Pd6MnNiS8 (P2/m); DFT (r2SCAN); volume per atom 17 Å³ per atom